Calculated properties

At the hybrid DFT (HSE06) level, Sn2(SO4)3 (P-1) shows a theoretical least direct gap of 4.85 eV, a theoretical band gap with spin-orbit coupling of 4.67 eV and a theoretical least direct gap with spin-orbit coupling of 4.85 eV.

At the hybrid DFT (HSE06) level, RbYbI3 (Pnma) shows a theoretical least direct gap of 3.13 eV, a theoretical band gap with spin-orbit coupling of 2.53 eV and a theoretical least direct gap with spin-orbit coupling of 2.53 eV.